With rev-vdW-DF2, we obtain for CHOH on EtCp-precovered Ru(0001) (1.3 EtCp/nm²) (1.59 nm² cell) (remark: an adsorbed state may be short-lived) a shortest adsorbate-to-substrate C–Ru bond distance of 2.06 Å, a shortest adsorbate-to-substrate O–Ru bond distance of 2.24 Å, a C–H bond length in the adsorbate of 1.10 Å, a C–O bond length in the adsorbate of 1.50 Å and an O–H bond length in the adsorbate of 0.98 Å.